First-principles data

Zr2ZnAl, (100) film, about 11 Å thick ({110} on the underlying tetragonal axes); vdW-DF2; electron work function: 4.06 eV
BaVNiAs2 (space group I-4m2); DFT-PBEsol; lowest ω$_{opt}$(Γ) (< 0 if imaginary): 84.91 cm⁻¹
Fe$_{4}$TaV (space group F$\bar{4}$3m, #216); DFT-PBEsol (remark: doubtful); DOS near E$_{F}$ (about ±0.4 eV): 1.380 states/eV per atom; DOS spin polarization near E$_{F}$: -3.55 %; maximum local spin moment: 1.006 μ_B
Ge$_{8}$Sc$_{3}$Y (space group C222, #21); hybrid DFT (HSE06); DOS near E$_{F}$ (about ±0.4 eV): 0.333 states/eV per atom
(001) Al$_{3}$NiY surface (space group Pnma, #62), 21.1 Å thick; DFT-PBEsol; surface energy: 1.85 J m-2
ordered Cs$_{0.5}$K$_{0.25}$Rb$_{0.25}$InO (space group P1, #1); DFT (LDA); effective mass of electrons: 0.39 m0
Co$_{3}$Ga$_{4}$Mn (space group P4/mmm, #123); DFT-PBEsol; lowest ω$_{opt}$(Γ) (< 0 if imaginary): 91.79 cm⁻¹
Au$_{4}$In$_{3}$MgSr$_{2}$ (space group C222, #21); mBEEF; DOS near E$_{F}$ (about ±0.4 eV): 0.470 states/eV per atom